{"formula": "TiN", "sg": "Fm-3m, No. 225", "case": "cleavage through a sheet of F on N sites in the (100) plane, 2.79 F/nm² (1 per 4 in-plane primitive cells), charge-neutral cell, cleavage between planes 2.12 Å apart, Ti and N outermost on both faces, F on the relaxed post-cleavage surface", "xc": "r2SCAN", "work function (of the face with F) [eV]": 2.96}
{"formula": "Ir", "sg": "Fm-3m", "case": "(11 9 -1) surface, unreconstructed, vicinal to (110)", "xc": "r2SCAN+rVV10 on rescaled PBEsol geometries", "remark": "not checked against measurements", "work function [eV]": 5.03}